DFT results

Calculations on YLuV2Se8 [I-4] with DFT (LDA) (remark: doubtful: the cell and its end members may not have kept one structure) yield an energy of mixing from YVSe4 and LuVSe4 in the I41/a structure of 0.354 meV/atom.